Relaxed structures from a DFT study of an O vacancy near the interface of amorphous Hf0.5Zr0.5O2 on amorphous SiO2

They can include metastable forms and reference structures, such as a clean host or a free molecule. Learned potentials proposed many of the starting structures, and made any amorphous part.

A reaction's end (HHf20O149Si35Zr20, charge +1), relaxed in HSE06:
225
Lattice="11 0 0 0 11 0 0 0 24.4819" pbc="T T T"
O 7.059 3.705 0.089
Hf 8.021 7.355 0.143
Si 8.011 2.389 0.198
Zr 3.302 10.756 0.263
O 0.769 8.708 0.505
O 1.19 3.281 0.583
O 7.048 1.27 0.937
Hf 4.313 7.588 0.921
O 9.309 2.805 1.12
Zr 10.619 4.65 1.171
O 6.225 8.005 1.196
O 1.6 0.244 1.328
Hf 10.796 10.312 1.312
O 9.05 8.745 1.378
Zr 7.274 10.105 1.442
O 8.701 5.902 1.572
O 3.982 0.885 1.92
O 3.449 9.278 1.918
O 9.048 0.141 2.022
Zr 2.216 2.099 2.103
O 0.644 5.877 2.339
O 4.201 3.378 2.54
O 3.428 6.7 2.513
Hf 5.664 1.955 2.729
O 5.88 10.801 2.935
O 0.193 1.507 3.03
O 7.386 3.004 3.022
O 0.206 9.07 2.982
Hf 9.255 1.892 3.123
Hf 7.897 4.97 3.247
O 7.517 9.049 3.244
O 9.814 4.121 3.267
Hf 1.664 7.616 3.312
Zr 9.347 8.229 3.392
O 1.605 3.504 3.465
Zr 3.731 10.464 3.545
Zr 3.99 5.052 3.697
O 5.974 5.489 3.679
O 2.546 1.005 3.973
O 8.168 0.565 4.406
Zr 0.375 4.977 4.392
O 8.352 6.637 4.393
O 10.922 7.097 4.472
O 2.766 8.765 4.54
O 5.316 1.706 4.654
O 2.192 5.986 4.658
Zr 6.748 10.026 4.773
Hf 1.131 1.982 5.033
O 4.767 10.139 5.213
O 9.984 2.299 5.255
O 9.214 9.089 5.3
O 3.91 3.917 5.395
O 7.627 4.394 5.491
O 4.489 6.328 5.633
O 6.213 8.17 5.553
O 0.324 0.15 5.747
Zr 6.537 6.206 5.741
O 1.277 3.874 5.879
Zr 9.259 0.313 6.079
O 10.145 5.265 6.096
Hf 4.158 8.386 6.191
Zr 9.814 7.278 6.267
Hf 4.476 2.219 6.39
Zr 9.018 3.581 6.648
Hf 2.763 5.179 6.639
H 7.431 10.533 6.62
O 2.476 1.66 6.664
O 8.245 1.724 7.137
O 8.052 6.75 7.131
O 0.46 8.029 7.178
Zr 0.86 10.063 7.313
O 2.823 9.757 7.364
O 5.026 0.55 7.534
O 3.16 7.04 7.51
O 5.894 2.962 7.685
O 9.78 10.354 7.804
O 3.428 3.729 8.007
O 5.11 8.767 7.96
O 0.007 3.026 8.101
O 1.259 5.509 8.083
O 5.817 5.793 8.192
Zr 6.725 1.161 8.458
Zr 1.853 2.265 8.557
O 8.768 4.217 8.569
O 0.926 0.459 8.753
Hf 1.681 7.403 8.864
Hf 7.793 6.053 9.041
Hf 4.057 10.343 8.982
Hf 5.089 4.08 9.332
Zr 10.834 4.632 9.298
O 9.79 6.488 9.332
Hf 4.913 7.39 9.41
O 3.407 1.293 9.526
O 0.434 8.936 9.609
O 8.466 1.246 9.74
O 3.194 8.525 9.691
O 6.104 10.498 9.673
Zr 10.094 10.862 9.8
O 6.945 7.641 9.858
O 3.802 5.81 10.014
O 6.004 2.263 10.121
O 6.87 4.682 10.306
O 1.403 3.55 10.359
O 1.097 6.285 10.563
Hf 8.001 3.008 10.724
O 9.075 9.314 10.716
O 9.866 3.741 11
Zr 10.42 7.699 10.973
O 3.989 3.647 11.09
Zr 7.065 9.383 11.093
O 10.869 0.93 11.192
O 5.114 8.338 11.346
O 3.888 10.588 11.319
Hf 4.165 1.666 11.475
Hf 2.598 5.085 11.543
Hf 0.296 2.643 11.986
O 8.967 6.671 11.97
O 7.383 10.929 12.231
Si 4.181 9.312 12.269
O 2.372 1.885 12.433
O 7.848 2.474 12.565
O 0.364 7.89 12.655
O 5.437 1.56 12.945
Si 7.002 1.207 13.138
O 1.039 4.359 13.067
O 3.49 5.917 13.091
O 7.27 8.22 13.072
O 2.939 8.713 13.101
Si 8.402 7.065 13.409
O 5.239 9.747 13.453
Si 1.84 1.428 13.939
O 0.321 1.924 13.853
O 1.955 10.858 14.074
O 7.722 5.866 14.238
Si 0.07 7.617 14.213
Si 6.167 8.679 14.231
O 9.655 4.181 14.366
O 9.468 7.806 14.382
Si 0.25 4.578 14.525
Si 4.327 6.053 14.461
O 5.358 7.324 14.488
Si 2.314 9.362 14.466
O 7.411 0.913 14.668
O 5.068 4.625 14.685
O 0.443 6.157 14.744
O 2.791 2.155 14.994
O 0.982 8.658 15.023
Si 8.404 4.777 15.236
O 7.039 9.391 15.386
O 3.397 9.339 15.659
O 7.219 3.822 15.824
O 3.482 6.308 15.834
Si 7.647 10.858 15.847
O 0.709 3.893 15.909
Si 5.603 3.92 16.051
O 4.938 2.47 16.356
O 9.191 10.924 16.356
Si 3.392 2.011 16.486
O 9.109 5.48 16.503
O 0.291 1.454 16.944
O 3.099 0.529 17.024
O 6.805 0.277 17.148
Si 0.889 2.961 17.214
Si 3.353 9.956 17.154
O 5.072 4.832 17.298
Si 4.21 6.215 17.288
O 2.49 2.937 17.463
O 5.325 7.356 17.545
Si 10 0.672 17.555
O 4.754 9.837 17.865
Si 8.927 5.731 18.08
O 2.355 9.086 18.076
O 9.145 1.818 18.347
O 7.621 6.569 18.343
Si 6.162 10.384 18.307
O 3.1 6.495 18.43
O 0.155 3.481 18.566
O 10.193 6.551 18.626
Si 6.438 7.539 18.703
O 7.011 9.053 18.663
O 10.379 10.596 18.708
O 8.709 4.343 18.863
Si 2.592 7.878 19.14
Si 9.686 3.113 19.166
O 5.989 0.294 19.605
O 1.216 7.576 19.857
Si 10.671 7.229 19.999
O 5.892 7.136 20.177
Si 9.903 10.214 20.211
O 3.624 8.362 20.307
O 9.891 8.609 20.342
O 8.429 10.771 20.546
Si 7.025 0.511 20.801
O 9.671 2.881 20.784
O 7.209 2.092 20.955
O 10.458 6.177 21.222
Si 4.707 7.546 21.195
O 10.916 10.906 21.278
Si 8.371 2.862 21.755
O 3.945 6.262 21.818
O 7.812 4.327 22.125
O 6.329 10.945 22.133
O 5.373 8.485 22.362
Si 0.437 0.337 22.733
O 1.011 1.869 22.724
O 1.035 7.509 22.71
O 5.205 4.213 22.806
Si 10.655 6.599 22.772
O 2.603 4.105 22.918
Si 3.883 5.136 22.994
Si 6.109 9.715 23.112
O 1.732 10.284 23.061
O 8.578 2.078 23.18
Si 6.694 4.622 23.265
O 9.417 7.462 23.274
Si 1.593 8.681 23.629
Si 1.966 2.808 23.653
O 6.784 6.152 23.677
O 10.77 5.372 23.843
O 10.45 0.037 23.949
O 7.483 9.327 23.89
O 3.174 8.615 23.996
O 3.071 1.805 24.296
O 3.928 5.92 24.402
O 5.257 10.273 24.397

A reaction's end (HHf20O149Si35Zr20, charge +1), relaxed in HSE06:
225
Lattice="11 0 0 0 11 0 0 0 24.4819" pbc="T T T"
O 7.224 3.82 0.137
Hf 8.006 7.466 0.068
Si 8.141 2.473 0.235
Zr 3.341 10.772 0.303
O 1.378 3.11 0.451
O 0.972 8.725 0.535
O 7.16 1.354 0.976
Hf 4.355 7.621 0.96
O 9.458 2.888 1.129
O 6.241 8.11 1.19
O 9.165 8.874 1.178
Hf 10.846 10.302 1.198
O 1.597 0.38 1.325
Zr 0.055 4.491 1.298
Zr 7.402 10.197 1.453
O 8.497 6.344 1.8
O 9.233 0.285 1.965
O 4.018 0.924 1.964
O 3.49 9.335 2
Zr 2.287 2.185 2.178
O 0.346 6.26 2.362
O 3.361 6.76 2.504
O 4.223 3.352 2.558
Hf 5.729 1.945 2.775
O 1.653 4.118 2.798
O 0.156 9.118 2.932
O 7.427 3.047 3.025
Zr 9.414 7.912 3.035
O 5.951 10.778 2.953
Hf 9.274 1.971 3.144
O 0.336 1.907 3.163
O 9.795 4.241 3.225
O 7.813 9.1 3.158
Hf 7.819 5.053 3.257
Hf 1.643 7.754 3.293
Zr 3.855 5.072 3.605
Zr 3.831 10.545 3.617
O 5.879 5.487 3.67
O 2.554 1.103 4.037
O 8.171 0.625 4.302
Zr 0.286 5.138 4.354
O 8.338 6.641 4.442
O 10.89 7.248 4.543
O 2.787 8.87 4.57
O 5.215 1.693 4.658
O 2.123 6.084 4.653
Zr 6.907 9.873 4.795
Hf 1.005 1.849 5.147
O 9.908 2.286 5.274
O 3.822 3.933 5.326
O 4.863 10.139 5.324
O 7.553 4.376 5.477
O 6.124 8.06 5.522
O 8.929 9.133 5.503
O 1.256 3.837 5.583
O 0.238 0.053 5.731
O 4.379 6.29 5.658
Zr 6.427 6.125 5.799
Zr 9.08 0.31 6.095
O 10.099 5.279 6.062
Zr 9.646 7.384 6.198
Hf 4.092 8.342 6.177
Hf 4.352 2.314 6.361
Zr 9.001 3.61 6.61
Hf 2.679 5.195 6.592
H 4.998 10.856 6.638
O 2.412 1.651 6.714
O 7.965 6.685 7.141
O 8.158 1.769 7.157
O 0.332 8.04 7.205
Zr 0.74 10.045 7.345
O 4.891 0.463 7.427
O 2.717 9.717 7.411
O 3.105 7.016 7.533
O 5.771 2.87 7.71
O 9.718 10.435 7.883
O 0.029 3.033 8.016
O 3.359 3.744 7.957
O 1.176 5.506 8.021
O 5.018 8.761 7.965
O 5.752 5.746 8.162
Zr 6.723 1.114 8.433
Zr 1.805 2.218 8.62
O 8.748 4.191 8.562
O 0.903 0.432 8.823
Hf 1.578 7.388 8.828
Hf 7.751 6.02 9.036
Hf 3.93 10.259 9.05
Hf 5.022 4.034 9.345
Zr 10.787 4.606 9.28
O 9.733 6.451 9.373
Hf 4.849 7.34 9.389
O 3.441 1.264 9.493
O 0.359 8.921 9.649
O 8.381 1.218 9.739
O 3.111 8.462 9.721
O 6.003 10.475 9.663
O 6.874 7.603 9.844
Zr 10.034 10.802 9.852
O 3.781 5.758 10.033
O 5.943 2.244 10.16
O 1.349 3.515 10.349
O 6.809 4.651 10.281
O 1.053 6.242 10.53
Hf 7.948 2.982 10.714
O 9.004 9.248 10.745
O 9.824 3.713 10.984
Zr 10.37 7.648 11.005
O 3.914 3.602 11.094
Zr 6.987 9.354 11.076
O 10.776 0.925 11.224
O 5.051 8.309 11.333
O 3.797 10.547 11.332
Hf 4.162 1.63 11.47
Hf 2.552 5.063 11.555
Hf 0.248 2.624 12.002
O 8.943 6.612 12.016
O 7.339 10.91 12.194
Si 4.128 9.273 12.278
O 2.336 1.849 12.415
O 7.814 2.456 12.557
O 0.361 7.828 12.666
O 5.407 1.526 12.958
Si 6.978 1.18 13.121
O 1 4.348 13.066
O 3.454 5.875 13.105
O 7.243 8.191 13.064
O 2.916 8.666 13.142
Si 8.38 7.05 13.441
O 5.216 9.723 13.428
Si 1.828 1.398 13.93
O 0.307 1.896 13.864
O 1.953 10.828 14.085
Si 0.056 7.593 14.229
Si 6.138 8.655 14.218
O 7.706 5.879 14.313
O 9.627 4.171 14.376
O 9.457 7.811 14.387
Si 0.223 4.558 14.534
Si 4.302 6.026 14.469
O 5.321 7.306 14.469
Si 2.304 9.336 14.504
O 7.416 0.877 14.638
O 5.061 4.609 14.695
O 0.417 6.134 14.776
O 2.789 2.121 14.981
O 0.964 8.636 15.042
Si 8.396 4.765 15.277
O 7.014 9.364 15.369
O 3.389 9.31 15.697
O 7.211 3.802 15.845
Si 7.628 10.831 15.827
O 0.692 3.841 15.895
O 3.479 6.289 15.854
Si 5.595 3.904 16.062
O 4.928 2.454 16.355
O 9.164 10.895 16.351
Si 3.387 1.984 16.477
O 9.126 5.432 16.552
O 3.111 0.504 17.028
O 0.281 1.397 16.954
O 6.757 0.266 17.1
Si 0.874 2.912 17.202
Si 3.358 9.934 17.193
O 5.072 4.814 17.311
Si 4.228 6.207 17.301
O 2.475 2.902 17.449
O 5.362 7.338 17.528
Si 9.993 0.603 17.563
O 4.747 9.822 17.938
Si 8.933 5.665 18.134
O 2.355 9.071 18.117
Si 6.18 10.378 18.297
O 9.164 1.736 18.399
O 7.646 6.542 18.375
O 0.142 3.45 18.544
O 3.138 6.495 18.457
O 7.054 9.05 18.607
O 10.206 6.433 18.733
Si 6.472 7.539 18.689
O 10.348 10.472 18.669
O 8.681 4.261 18.879
Si 9.698 3.058 19.182
Si 2.606 7.861 19.181
O 6.084 0.304 19.588
O 1.234 7.53 19.888
Si 10.706 7.139 20.086
O 5.922 7.183 20.17
Si 9.936 10.123 20.202
O 3.626 8.349 20.355
O 9.904 8.52 20.394
O 8.487 10.717 20.598
Si 7.101 0.514 20.8
O 9.758 2.869 20.803
O 7.319 2.091 20.947
Si 4.757 7.573 21.218
O 0.031 10.827 21.176
O 10.573 6.093 21.328
Si 8.457 2.867 21.774
O 4.058 6.267 21.867
O 6.347 0.014 22.122
O 7.899 4.338 22.124
O 5.426 8.549 22.349
Si 0.562 0.274 22.623
O 1.164 1.793 22.585
O 1.165 7.439 22.768
O 2.741 4.065 22.882
O 5.314 4.201 22.863
Si 10.809 6.495 22.885
Si 3.991 5.128 23.031
O 1.835 10.221 23.005
Si 6.118 9.798 23.113
O 8.651 2.11 23.212
Si 6.801 4.657 23.272
O 9.548 7.327 23.378
Si 2.157 2.689 23.521
O 6.832 6.207 23.614
Si 1.731 8.651 23.622
O 10.545 10.992 23.817
O 7.513 9.405 23.857
O 0.004 5.307 23.989
O 3.309 8.619 24.005
O 3.285 1.67 24.067
O 4.007 5.912 24.448
O 5.296 10.364 24.403
